Crystal & Symmetry & Case & Functional & Result \\
\hline
Mg$_2$ZnO$_3$ & #156 & +1.6% biaxial strain in the (0001) plane & DFT-LDA & directionally averaged hole effective mass (harmonic mean) 1.086 m₀; energy difference ΔE with respect to the unstrained lattice 3.017 meV/atom; mean biaxial stress (tension positive) 2.497 GPa \\
ordered Cd$_{0.5}$Zn$_{0.5}$S & #160 & +1.12% shear strain between [11-20] and [1-100] & GGA-PBE & directionally averaged hole effective mass (harmonic mean) 0.384 m₀; energy difference ΔE with respect to the unstrained lattice 0.227 meV/atom; shear stress component 0.287 GPa \\